Calculations on TaZr2W4Al (P4/mmm) with SCAN (remark: doubtful: it includes the strain energy of another functional's geometry) yield an energy of formation of 0.21 eV per atom.
Calculations on SnCdSeTe (P4/mmm) with LDA yield an elastic constant C13 of 26.45 GPa, an elastic constant C33 of 118.0 GPa, an elastic constant C44 of 16.92 GPa, a Poisson's ratio (Hill average) of 0.299, a longitudinal speed of sound in a polycrystal of 3.737 km/s and a transverse speed of sound in a polycrystal of 2.002 km/s.